Calculations on the etch step (*O)2SiF2 + HF(g) + H2O(g) → (*O)SiF3 + *OH + H2O(g) (HF breaking the Si-O back bond, with H2O as the proton's relay; once the site has reacted with 1 HF) on amorphous SiO2 surface bearing 4.1 OH per square nanometre (site with one Si atom initially bonded to two F (1.57, 1.57 Å) and two O (1.61, 1.61 Å), 1.45 nm² surface cell) with r2SCAN+rVV10 (remark: one patch of a glass that a learned potential made; one site of one small amorphous model; the surface is metastable, as it has a lower form) yield an equilibrium length of the newly formed Si-F bond in the optimized product structure of 1.58 angstrom and an equilibrium length of the newly formed O-H bond in the optimized product structure of 0.96 angstrom.